diamond (C), substitutional F dopant (F_{C}), spin-polarized, total moment 1 μB at charge state +2 and 0 μB at charge state +1 by HSE06 (remark: may be a broken-symmetry spin state; such values missed their lab check) -> E(q = +2, R_eq of q = +1) − E(q = +2, R_eq of q = +2) 0.16 eV, HR factor, q = +2, starting at the q = +1 geometry 2.9, ħω_eff, charge state q = +2, along the +2/+1 configuration coordinate 54 meV, E(q = +1, R_eq of q = +2) − E(q = +1, R_eq of q = +1) 0.16 eV, HR factor, q = +1, starting at the q = +2 geometry 2.1, ħω_eff, charge state q = +1, along the +2/+1 configuration coordinate 77 meV
Si-I, vacancy–As defect pair (v_{Si}–As_{Si}), spin-polarized, total moment 0 μB at charge state +1 and 1 μB at charge state 0 by r2SCAN (remark: such values missed their lab check) -> E(q = +1, R_eq of q = 0) − E(q = +1, R_eq of q = +1) 0.11 eV, HR factor, q = +1, starting at the q = 0 geometry 9.3, ħω_eff, charge state q = +1, along the +1/0 configuration coordinate 12 meV, E(q = 0, R_eq of q = +1) − E(q = 0, R_eq of q = 0) 0.15 eV, HR factor, q = 0, starting at the q = +1 geometry 12, ħω_eff, charge state q = 0, along the +1/0 configuration coordinate 13 meV
wurtzite GaN (P63mc), Ge on N's site, net spin 0 μB at charge +5 and 1 μB at charge +4, in a metastable form at charge +4 by r2SCAN (remark: it has rearranged away from the named sites; the same atoms are lower as another defect; one charge is never the lowest (negative U); an unsure charge correction; from an extrapolated curve; such values missed their lab check) -> E(q = +4, R_eq of q = +5) − E(q = +4, R_eq of q = +4) 1.47 eV, HR factor, q = +4, starting at the q = +5 geometry 54
4H-SiC, C vacancy defect (v_{C}), k configuration on the C sublattice, M(q = +2) = 0 μ_B, M(q = +1) = 1 μ_B by HSE06 (remark: such values missed their lab check) -> E(q = +2, R_eq of q = +1) − E(q = +2, R_eq of q = +2) 0.63 eV, HR factor, q = +2, starting at the q = +1 geometry 14, ħω_eff, charge state q = +2, along the +2/+1 configuration coordinate 42 meV, E(q = +1, R_eq of q = +2) − E(q = +1, R_eq of q = +1) 0.54 eV, HR factor, q = +1, starting at the q = +2 geometry 12, ħω_eff, charge state q = +1, along the +2/+1 configuration coordinate 39 meV
monoclinic HfO2 (No. 14), O vacancy defect (v_{O}), O site, CN = 3 (Hf), d_avg = 2.08 Å, M = 1 μB (q = +1), 0 μB (q = 0), metastable at q = 0 by HISS (remark: such values missed their lab check) -> E(q = +1, R_eq of q = 0) − E(q = +1, R_eq of q = +1) 1.14 eV, HR factor, q = +1, starting at the q = 0 geometry 37, ħω_eff, charge state q = +1, along the +1/0 configuration coordinate 25 meV, E(q = 0, R_eq of q = +1) − E(q = 0, R_eq of q = 0) 1.07 eV, HR factor, q = 0, starting at the q = +1 geometry 36, ħω_eff, charge state q = 0, along the +1/0 configuration coordinate 24 meV
β-Si3N4, substitutional Ir on the Si site (Ir_{Si}), spin-polarized, total moment 1 μB at charge state 0 and 2 μB at charge state -1 by HISS (remark: the spin is unsure; such values missed their lab check) -> E(q = 0, R_eq of q = -1) − E(q = 0, R_eq of q = 0) 0.81 eV, HR factor, q = 0, starting at the q = -1 geometry 13, ħω_eff, charge state q = 0, along the 0/-1 configuration coordinate 51 meV, E(q = -1, R_eq of q = 0) − E(q = -1, R_eq of q = -1) 0.80 eV, HR factor, q = -1, starting at the q = 0 geometry 14, ħω_eff, charge state q = -1, along the 0/-1 configuration coordinate 50 meV
hexagonal La2O3 (P-3m1), Zr on La's site, net spin 1 μB at charge 0 and 0 μB at charge -1 by r2SCAN (remark: such values missed their lab check) -> E(q = 0, R_eq of q = -1) − E(q = 0, R_eq of q = 0) 0.71 eV, HR factor, q = 0, starting at the q = -1 geometry 21, ħω_eff, charge state q = 0, along the 0/-1 configuration coordinate 25 meV, ħω_eff, charge state q = -1, along the 0/-1 configuration coordinate 24 meV
alpha-Al2O3, substitutional Fe on the Al site (Fe_{Al}), spin-polarized, total moment 3 μB at charge state +2 and 2 μB at charge state +1 by HSE06 (remark: such values missed their lab check) -> E(q = +2, R_eq of q = +1) − E(q = +2, R_eq of q = +2) 0.84 eV, HR factor, q = +2, starting at the q = +1 geometry 10, ħω_eff, charge state q = +2, along the +2/+1 configuration coordinate 70 meV, E(q = +1, R_eq of q = +2) − E(q = +1, R_eq of q = +1) 0.90 eV, HR factor, q = +1, starting at the q = +2 geometry 10, ħω_eff, charge state q = +1, along the +2/+1 configuration coordinate 74 meV
monoclinic ZrO2 (No. 14), substitutional Te on the O site (Te_{O}), O site, CN = 4 (Zr), d_avg = 2.21 Å, M = 1 μB (q = +5), 0 μB (q = +4), metastable at q = +5 by HSE06 (remark: it has rearranged away from the named sites; one charge is never the lowest (negative U); an unsure charge correction; such values missed their lab check) -> E(q = +5, R_eq of q = +4) − E(q = +5, R_eq of q = +5) 0.87 eV, HR factor, q = +5, starting at the q = +4 geometry 27, ħω_eff, charge state q = +5, along the +5/+4 configuration coordinate 25 meV, E(q = +4, R_eq of q = +5) − E(q = +4, R_eq of q = +4) 1.07 eV, HR factor, q = +4, starting at the q = +5 geometry 34, ħω_eff, charge state q = +4, along the +5/+4 configuration coordinate 26 meV
alpha-quartz SiO2 (P3221), Pt on Si's site, net spin 1 μB at charge -1 and 0 μB at charge -2, in a metastable form at charge -2 by r2SCAN (remark: such values missed their lab check) -> E(q = -1, R_eq of q = -2) − E(q = -1, R_eq of q = -1) 1.00 eV, HR factor, q = -1, starting at the q = -2 geometry 28, ħω_eff, charge state q = -1, along the -1/-2 configuration coordinate 26 meV, E(q = -2, R_eq of q = -1) − E(q = -2, R_eq of q = -2) 1.08 eV, HR factor, q = -2, starting at the q = -1 geometry 30, ħω_eff, charge state q = -2, along the -1/-2 configuration coordinate 28 meV
bixbyite In2O3, substitutional Mo on the In site (Mo_{In}), 6-fold O-coordinated In site, mean distance 2.19 Å, total magnetic moment 0 μB for q = +3 and 1 μB for q = +2 by r2SCAN (remark: from an extrapolated curve; such values missed their lab check) -> E(q = +2, R_eq of q = +3) − E(q = +2, R_eq of q = +2) 0.69 eV, HR factor, q = +2, starting at the q = +3 geometry 14
cubic InP (No. 216), substitutional Au on the In site (Au_{In}), spin-polarized, total moment 1 μB at charge state -1 and 0 μB at charge state -2 by HISS (remark: such values missed their lab check) -> E(q = -1, R_eq of q = -2) − E(q = -1, R_eq of q = -1) 0.16 eV, HR factor, q = -1, starting at the q = -2 geometry 11, ħω_eff, charge state q = -1, along the -1/-2 configuration coordinate 13 meV, E(q = -2, R_eq of q = -1) − E(q = -2, R_eq of q = -2) 0.16 eV, HR factor, q = -2, starting at the q = -1 geometry 11, ħω_eff, charge state q = -2, along the -1/-2 configuration coordinate 13 meV
zincblende Si0.5Ge0.5, Si self-interstitial (Si_{i}), atomically ordered alloy, net magnetization 1 μB/cell (q = +1), 0 μB/cell (q = 0) by r2SCAN (remark: one charge is never the lowest (negative U); one charge would lose its carrier to a band; from an extrapolated curve; such values missed their lab check) -> E(q = +1, R_eq of q = 0) − E(q = +1, R_eq of q = +1) 0.29 eV
wurtzite AlN, substitutional Si on the N site (Si_{N}), spin-polarized, total moment 2 μB at charge state +1 and 1 μB at charge state 0 by DD-r2SCAN (remark: such values missed their lab check) -> E(q = +1, R_eq of q = 0) − E(q = +1, R_eq of q = +1) 0.79 eV, HR factor, q = +1, starting at the q = 0 geometry 17, ħω_eff, charge state q = +1, along the +1/0 configuration coordinate 40 meV, E(q = 0, R_eq of q = +1) − E(q = 0, R_eq of q = 0) 0.83 eV, HR factor, q = 0, starting at the q = +1 geometry 15, ħω_eff, charge state q = 0, along the +1/0 configuration coordinate 46 meV
Ga1 In1 O4 Zn1 (No. 10), substitutional Re on the Ga site (Re_{Ga}), ordered cation arrangement, net magnetization 1 μB (q = +3), 2 μB (q = +2) by DD-r2SCAN (remark: such values missed their lab check) -> E(q = +3, R_eq of q = +2) − E(q = +3, R_eq of q = +3) 1.03 eV, HR factor, q = +3, starting at the q = +2 geometry 24, ħω_eff, charge state q = +3, along the +3/+2 configuration coordinate 39 meV, E(q = +2, R_eq of q = +3) − E(q = +2, R_eq of q = +2) 1.08 eV, HR factor, q = +2, starting at the q = +3 geometry 25, ħω_eff, charge state q = +2, along the +3/+2 configuration coordinate 39 meV
β-Ga2O3, substitutional Li on the Ga site (Li_{Ga}), 4-fold O-coordinated Ga site, mean distance 1.84 Å, total magnetic moment 2 μB for q = 0 and 1 μB for q = -1 by HISS (remark: such values missed their lab check) -> E(q = 0, R_eq of q = -1) − E(q = 0, R_eq of q = 0) 1.36 eV, HR factor, q = 0, starting at the q = -1 geometry 32, ħω_eff, charge state q = 0, along the 0/-1 configuration coordinate 37 meV, E(q = -1, R_eq of q = 0) − E(q = -1, R_eq of q = -1) 1.48 eV, HR factor, q = -1, starting at the q = 0 geometry 31, ħω_eff, charge state q = -1, along the 0/-1 configuration coordinate 43 meV
diamond-cubic Ge (No. 227), substitutional Re dopant (Re_{Ge}), spin-polarized, total moment 1 μB at charge state 0 and 0 μB at charge state -1 by r2SCAN (remark: one charge would lose its carrier to a band; such values missed their lab check) -> E(q = 0, R_eq of q = -1) − E(q = 0, R_eq of q = 0) 0.04 eV, HR factor, q = 0, starting at the q = -1 geometry 1.9, ħω_eff, charge state q = 0, along the 0/-1 configuration coordinate 19 meV, E(q = -1, R_eq of q = 0) − E(q = -1, R_eq of q = -1) 0.04 eV, HR factor, q = -1, starting at the q = 0 geometry 2.0, ħω_eff, charge state q = -1, along the 0/-1 configuration coordinate 20 meV
zincite (ZnO), substitutional Pd on the Zn site (Pd_{Zn}), spin-polarized, total moment 3 μB at charge state +1 and 2 μB at charge state 0 by r2SCAN (remark: such values missed their lab check) -> E(q = +1, R_eq of q = 0) − E(q = +1, R_eq of q = +1) 0.59 eV, HR factor, q = +1, starting at the q = 0 geometry 25, ħω_eff, charge state q = +1, along the +1/0 configuration coordinate 17 meV, E(q = 0, R_eq of q = +1) − E(q = 0, R_eq of q = 0) 0.66 eV, HR factor, q = 0, starting at the q = +1 geometry 26, ħω_eff, charge state q = 0, along the +1/0 configuration coordinate 19 meV
ordered Hf0.5Zr0.5O2 (No. 7), Zr vacancy defect (v_{Zr}), total magnetic moment 0 μB for q = -2 and 1 μB for q = -3, metastable configuration at q = -3 by DD-r2SCAN (remark: a lower electronic state was found; one charge is never the lowest (negative U); from an extrapolated curve; such values missed their lab check) -> E(q = -3, R_eq of q = -2) − E(q = -3, R_eq of q = -3) 4.64 eV